According to r2SCAN+rVV10, CH6N6O5 in P-1 has a shear modulus of 12.1 GPa, a Young's modulus of 31.7 GPa, a Poisson ratio of 0.31, a density of 1.99 g/cm³, a hydrostatic bulk modulus of 27.4 GPa and a universal anisotropy index of 2.6. According to r2SCAN, ScPd2Zn in Fm-3m has a shear modulus of 19.4 GPa, a Young's modulus of 55.6 GPa, a Poisson ratio of 0.43, a density of 8.52 g/cm³, a hydrostatic bulk modulus of 136 GPa and a universal anisotropy index of 25. At the r2SCAN level, Hf2MnPt9 in P4/mmm shows a shear modulus of 99.6 GPa, a Young's modulus of 262 GPa, a Poisson ratio of 0.32, a density of 19.1 g/cm³, a hydrostatic bulk modulus of 240 GPa and a universal anisotropy index of 0.40. At the r2SCAN level, Mg8GaAl2 in Immm shows a shear modulus of 21.0 GPa, a Young's modulus of 54.9 GPa, a Poisson ratio of 0.31, a density of 2.30 g/cm³, a hydrostatic bulk modulus of 47.1 GPa and a universal anisotropy index of 1.5. According to r2SCAN+U+rVV10, (NH4)2Mn3(P2O7)2·2H2O in P21/c has a shear modulus of 22.1 GPa, a Young's modulus of 58.6 GPa, a Poisson ratio of 0.33, a density of 2.71 g/cm³, a hydrostatic bulk modulus of 56.1 GPa and a universal anisotropy index of 0.88. At the r2SCAN+rVV10 level, SrMg2Bi2 in P-3m1 shows a shear modulus of 26.3 GPa, a Young's modulus of 64.1 GPa, a Poisson ratio of 0.22, a density of 5.82 g/cm³, a hydrostatic bulk modulus of 38.1 GPa and a universal anisotropy index of 0.20. At the r2SCAN level, In2Al in C2/c shows a shear modulus of 8.8 GPa, a Young's modulus of 25.0 GPa, a Poisson ratio of 0.42, a density of 6.08 g/cm³, a hydrostatic bulk modulus of 50.1 GPa and a universal anisotropy index of 0.36. At the r2SCAN level, Pd2ZnAl in P4/mmm shows a shear modulus of 42.6 GPa, a Young's modulus of 117 GPa, a Poisson ratio of 0.38, a density of 9.01 g/cm³, a hydrostatic bulk modulus of 163 GPa and a universal anisotropy index of 5.4. At the r2SCAN level, V4GaAl3 in C2/m shows a shear modulus of 77.6 GPa, a Young's modulus of 189 GPa, a Poisson ratio of 0.22, a density of 5.10 g/cm³, a hydrostatic bulk modulus of 109 GPa and a universal anisotropy index of 1.9. At the r2SCAN level, La3AgAl in C2/m shows a shear modulus of 18.1 GPa, a Young's modulus of 46.9 GPa, a Poisson ratio of 0.30, a density of 6.25 g/cm³, a hydrostatic bulk modulus of 38.3 GPa and a universal anisotropy index of 0.59. At the r2SCAN level, YSc2SnC in P4/mmm shows a shear modulus of 78.6 GPa, a Young's modulus of 186 GPa, a Poisson ratio of 0.19, a density of 5.10 g/cm³, a hydrostatic bulk modulus of 98.9 GPa and a universal anisotropy index of 0.10. At the r2SCAN level, Mn2AgAl3 in P4/mmm shows a shear modulus of 63.6 GPa, a Young's modulus of 158 GPa, a Poisson ratio of 0.24, a density of 5.66 g/cm³, a hydrostatic bulk modulus of 102 GPa and a universal anisotropy index of 0.85. According to r2SCAN, Sr4Zn in I4/m has a shear modulus of 6.2 GPa, a Young's modulus of 16.2 GPa, a Poisson ratio of 0.32, a density of 3.09 g/cm³, a hydrostatic bulk modulus of 14.8 GPa and a universal anisotropy index of 13. At the r2SCAN+rVV10 level, Cs2Li3Br5 in C2/m shows a shear modulus of 9.2 GPa, a Young's modulus of 23.7 GPa, a Poisson ratio of 0.28, a density of 3.75 g/cm³, a hydrostatic bulk modulus of 18.0 GPa and a universal anisotropy index of 0.41. At the r2SCAN level, LaCuAl in P-62m shows a shear modulus of 24.6 GPa, a Young's modulus of 65.2 GPa, a Poisson ratio of 0.32, a density of 5.94 g/cm³, a hydrostatic bulk modulus of 53.4 GPa and a universal anisotropy index of 3.5. At the r2SCAN level, LiBr·H2O in Cmcm shows a shear modulus of 14.6 GPa, a Young's modulus of 36.8 GPa, a Poisson ratio of 0.26, a density of 2.75 g/cm³, a hydrostatic bulk modulus of 25.6 GPa and a universal anisotropy index of 0.10. Experimentally, LiBr(H2O) (phase not stated) has a density of 2.51 g/cm³. At the r2SCAN+rVV10 level, ZrTe2 in R-3m shows a shear modulus of 12.8 GPa, a Young's modulus of 32.9 GPa, a Poisson ratio of 0.28, a density of 5.98 g/cm³, a hydrostatic bulk modulus of 23.6 GPa and a universal anisotropy index of 4.8. Measurements on ZrTe2 (P-3m1) find a density of 6.38 g/cm³. According to r2SCAN+U, Ba2CaYCo8O14 in P1 has a shear modulus of 35.3 GPa, a Young's modulus of 96.1 GPa, a Poisson ratio of 0.36, a density of 5.15 g/cm³, a hydrostatic bulk modulus of 113 GPa and a universal anisotropy index of 0.19. At the r2SCAN level, SrCuMg(PO4)2 in P-1 shows a shear modulus of 52.4 GPa, a Young's modulus of 133 GPa, a Poisson ratio of 0.27, a density of 4.03 g/cm³, a hydrostatic bulk modulus of 92.8 GPa and a universal anisotropy index of 0.36. According to r2SCAN, Sc3PdAl12 in P4/mmm has a shear modulus of 72.4 GPa, a Young's modulus of 175 GPa, a Poisson ratio of 0.21, a density of 3.54 g/cm³, a hydrostatic bulk modulus of 99.4 GPa and a universal anisotropy index of 0.01. At the r2SCAN+rVV10 level, C13H10ClNO3S in P-1 shows a shear modulus of 6.7 GPa, a Young's modulus of 17.3 GPa, a Poisson ratio of 0.29, a density of 1.65 g/cm³, a hydrostatic bulk modulus of 13.6 GPa and a universal anisotropy index of 0.85. At the r2SCAN level, ZnHfF6 in Fm-3m shows a shear modulus of 34.2 GPa, a Young's modulus of 91.4 GPa, a Poisson ratio of 0.33, a density of 4.59 g/cm³, a hydrostatic bulk modulus of 92.0 GPa and a universal anisotropy index of 2.9. According to r2SCAN, Ca3Ag3Al8 in Immm has a shear modulus of 46.6 GPa, a Young's modulus of 114 GPa, a Poisson ratio of 0.22, a density of 3.88 g/cm³, a hydrostatic bulk modulus of 68.1 GPa and a universal anisotropy index of 0.21. According to r2SCAN, cubic Rb2GeF6 in Fm-3m has a shear modulus of 9.0 GPa, a Young's modulus of 23.6 GPa, a Poisson ratio of 0.31, a density of 3.86 g/cm³, a hydrostatic bulk modulus of 20.6 GPa and a universal anisotropy index of 0.00.